First-principles data

Task: estimate the G0W0@r2SCAN + r2SCAN relaxation energies result for silicon-site arsenic (AsSi) in β-trisilicon tetranitride [No. 176] (remark: the host's gap may be too narrow; not converged with the cell's size; not checked against measurements).
Answer: (+/−) defect level above the top of the valence band 3.45 eV

Q: What does transition-state theory on HSE06-D3(BJ)//r2SCAN+rVV10 give for tetrakis(tert-butoxo)hafnium adsorbed on a full inhibitor layer of acetic acid (bound by AcOH + OH* → C2H3O2* + H2O; 3.4 per nm²), less one molecule per cell, on non-crystalline SiO2 with 4.1 surface OH groups per square nanometer (cell footprint 1.45 nm², gas pressure set to 10 Pa) (remark: not checked against measurements; one patch of a glass that a learned potential made; the slab has a lower form; with estimated vibrations)?
A: The base-10 logarithm of the equilibrium fractional coverage of the intact adsorbate at 250 °C, without reactions is -9.0.

Task: estimate the TASK result for oxygen vacancy near the a-Al2O3/a-In3GaZn2O8 interface (site in the amorphous Al2O3 film, 0.4 Å off interface 2, bonds to 2 aluminum and 2 zinc) (remark: one site in one model; a lower structure may be missing; the same calculation in HSE06 missed its lab check).
Answer: effective correlation energy U_eff at charge state +1 -1.93 eV

Q: What does HSE06 (partly with r2SCAN force constants) + T-matrix and Boltzmann transport give for indium-site zinc (ZnIn) in wurtzite indium(III) nitride [No. 186] (charge state -1, free-carrier scattering neglected, defect concentration 1 × 10²⁰ cm⁻³, T = 300 K, RTA) (remark: the same calculation in r2SCAN missed its lab check on dopants that give free carriers; the defect's scattering is probably a little low)?
A: The cut-off frequency below which phonon modes account for 50% of the lattice heat conduction is 2.1 THz and the phonon mean free path at 50% cumulative thermal conductivity is 260 nm.

Q: What does ωB97M(2)//PBE0-D3(BJ) give for the gas-phase reaction Hf(NEtMe)(OMe)3 → Hf(NHMe)(OMe)3 + C2H4 (remark: not checked against measurements)?
A: The enthalpy change of the reaction at 298 K is 87.9 kJ mol⁻¹.

Q: What does r2SCAN + harmonic transition-state theory give for a •C≡Si_3 centre near the polar-face 4H-SiC/SiO2 interface (0.8 Å into the 4H-SiC from interface 2, the C face, (000-1), of 4H-SiC against SiO2, total charge 0, reaction: C• + HF → C-F + H) (remark: one path at one site in one model; only H's modes are counted; no tunnelling; not checked against measurements)?
A: The deuterium kinetic isotope effect (k_H/k_D) on the forward rate constant at 125 °C is 7.2, the deuterium kinetic isotope effect (k_H/k_D) on the forward rate constant at 400 °C is 3.2, the factor by which the reverse reaction is faster with hydrogen than with deuterium at 125 °C is 1.3 and the factor by which the reverse reaction is faster with hydrogen than with deuterium at 400 °C is 1.4.

Q: What does r2SCAN+rVV10 give for Al_2 on O-terminated TiN(111), O filling every site of the next N layer (lowest in energy among the heaped or upright isomers) (remark: an idealized termination)?
A: The shortest Al-Al internuclear distance in the cluster is 2.77 angstrom, the nearest-neighbor distance to a surface O atom is 1.87 angstrom, the total Bader charge of the cluster is 1.88 e, the cluster net spin magnetic moment from Hirshfeld analysis is 0.0 Bohr magnetons and the cluster/support interaction energy with the isolated cluster kept at its adsorbed geometry (positive for attraction) is 4.21 eV.

Task: estimate the PW6B95-D3(BJ)//ωB97X-D3(BJ) result for the gas-phase ligand-exchange reaction WBr5 + BH3 → WHBr4 + BH2Br (remark: not checked against measurements; strong spin-orbit coupling is left out).
Answer: ΔH of reaction at 298 K -8.2 kJ mol⁻¹

Q: What does PBE0-D3(BJ)//ωB97X-D3(BJ) give for the gas-phase dissociation ZnHMe → ZnMe + H (remark: not checked against measurements)?
A: The bond cleavage energy at 0 K is 3.23 eV.

Task: estimate the GGA-PBEsol result for polar orthorhombic Hf0.5Zr0.5O2 whose cation sites are 6.25% La and 6.25% Ga, with 3.12% of the O sites vacant to compensate (fully relaxed (zero stress), one Hf14Zr14La2Ga2O62 SQS realization, single ferroelectric domain, Voigt axes 1 ∥ long lattice vector and 3 ∥ P counted from fluorite) (remark: not checked against measurements).
Answer: elastic stiffness C44 75 GPa, elastic stiffness C55 68 GPa and elastic stiffness C66 97 GPa

Task: estimate the RPBE//rev-vdW-DF2 result for the Si-terminated C49-TiSi2(021) slab (cell edges a < c < b) with adsorbed SiIN(CH3)2 (remark: the same calculation in rev-vdW-DF2 missed its lab check).
Answer: E_f vs. CH4(g), NH3(g), SiH4(g), HI(g) and H2(g) 1.11 eV

Q: What does r²SCAN give for an In atom (bonded to 5 O at 2.09 to 2.17 Å) in low-density amorphous InGaZnO4 (5.53 g/cm³) (defect-free quenched configuration #3) (remark: such values missed their lab check, which had only other elements; a learned potential made the glass)?
A: The C_Q(¹¹⁵In) is -166 MHz and the asymmetry parameter η of the electric field gradient tensor is 0.64.

Q: What does r2SCAN+rVV10 give for the etch step ClF3(g) → ClF (near the surface, with no covalent bond to it) + F (on 1 Hf and 1 O) + F (on 2 Hf) (ClF3 breaking its Cl-F bond) on bare m-HfO2(001) surface (in-plane supercell area: 1.06 nm2) (remark: not checked against measurements; the surface is metastable, as it has a lower form)?
A: The reaction energy from the separated reactants to the product is -2.48 eV.

Task: estimate the r2SCAN+rVV10 result for an O atom (bonded to C and Mo) of intact adsorbed Mo(CO)6 on Ir(111) with a quarter monolayer of O adsorbed at fcc hollows in a (2×2) pattern (0.98 nm⁻² coverage) (remark: partly dissociated, with a bond stretched by over 18%; at best metastable, as a reacted form is lower; a bond of the surface opens).
Answer: bonded O–C distance 1.18 angstrom, bonded O–Mo distance 2.37 angstrom and height above the topmost non-hydrogen atom of the adsorbate-free surface 1.9 angstrom

Q: What does r2SCAN+rVV10 give for the band of the bend of SiH bonded to three Si (2 modes per cell) at the reacting site before the step H* + H* → H2(g) (at neighbouring atoms of two dimers in one row (Si-H and Ge-H)) on otherwise clean Si(001)-2×1 (2.4 nm² cell) (remark: not checked against measurements; this method's intensities are noisy on Si and Ge, and weak ones by twofold or more)?
A: The absolute IR intensity A per cell (E-field perpendicular to the surface) is 0.1 km/mol.

Task: estimate the r2SCAN + a Boltzmann size-effect model result for D022 HfGa3 [No. 139] (orientation-averaged, single crystal, diffuse surface scattering (p = 0)) (remark: not checked against measurements; its bulk resistivity comes from a calculation that missed its lab check).
Answer: line resistivity at 295 K (5 nm CD, aspect ratio 1) 40.5 μΩ·cm, line resistivity at 295 K (10 nm CD, aspect ratio 1) 25.8 μΩ·cm, line resistivity at 295 K (20 nm CD, aspect ratio 1) 18.4 μΩ·cm and line resistivity at 295 K (50 nm CD, aspect ratio 1) 14.0 μΩ·cm